We ran PET-MAD-S 1.6 (machine-learned potential) on K$_{2}$CdSnS$_{4}$ (I-42m) and found that its heat of formation is -1.07 eV atom⁻¹.
We ran DFT (PBEsol) on Sc$_{2}$AgGa$_{3}$ (P3m1) and found that its heat of formation is -0.57 eV atom⁻¹.
We ran r2SCAN meta-GGA on Mo$_{3}$WS$_{12}$ (P1) and found that its heat of formation is -0.47 eV atom⁻¹.
We ran DFT-LDA on Ti$_{4}$MoAl$_{3}$ (I4/mmm) (remark: doubtful: it includes the strain energy of another functional's geometry) and found that its heat of formation is -0.35 eV atom⁻¹.